Simulation summary

AM05 predicts that WRu3O8 [P2/m] has a DOS within ~0.4 eV of E_F of 0.631 states/eV per atom.
MACE-MPA-0 (machine-learned potential) predicts that CoAuIn4 [R-3m] has a C44 of 27.42 GPa, a ν_VRH of 0.324, an isotropic aggregate V_P of 3.470 km s⁻¹, a polycrystalline transverse sound velocity of 1.769 km s⁻¹ and an elastic Debye temperature θ_D of 210.3 K.
PBEsol gives Ti2NbVO8 [C222] a net spin moment of 0.16 μB per atom.
PET-MAD-S 1.6 (machine-learned potential) predicts that GeSi3 [C2/m] has an arithmetic mean of the Voigt and Reuss shear moduli of 52.22 GPa, a VRH Young's modulus of 129.5 GPa, a ν_VRH of 0.239, a Vickers hardness H_V from an empirical formula of 7.886 GPa, an isotropic aggregate V_P of 6.971 km s⁻¹ and a polycrystalline transverse sound velocity of 4.080 km s⁻¹.